Computed values

[r2SCAN+rVV10] PtSe2 in P21/c: lattice parameter a = 4.201 Å, cell parameter along the b axis = 5.678 Å, lattice constant c = 5.860 Å, ρ = 8.689 g/cm³, mean distance to the closest neighbouring atom = 2.427 Å, conventional unit-cell parameter β = 105.1 deg [experimental value: PtSe2 (P-3m1): density = 9.53 g/cm³]
[HSE06+D3] BrCN in Imm2 (remark: doubtful: two programs disagree under rVV10): lattice parameter a = 4.122 Å